Mn11Si5 (Pm-3m)
functional: DFT (r2SCAN)
formation energy: -0.20 eV per atom

LiZn$_{13}$ (Fm-3c)
functional: DFT (r2SCAN)
mean Bader charge (Li): 0.92 e
mean Bader charge (Zn): -0.07 e